DFT results

Formula  Symmetry  System  Functional  Remark  Result
Na2InGaS4 (sodium indium gallium sulfide)  I-4, #82  -  SevenNet-0 (machine-learned potential)  doubtful: it relaxed to a cell whose proportions differ from the given one's by over 8%  volume 25.5 Å^3/atom
Ni2AsSe2  P63/mmc  sheet, 2 layers  r2SCAN+D3(BJ)  -  E_vac − E_F 5.36 eV
HfZr2TiTe8 (hafnium zirconium titanium telluride)  P2/m, #10  atomically thin sheet, 2-layer  r2SCAN+D3(BJ)  -  energy of cleavage 0.40 J/m2
La2Ni2Ga intermetallic  Cmmm, #65  (100) face, film 7.9 angstroms in thickness  optB88-vdW  -  E_vac − E_F 2.45 eV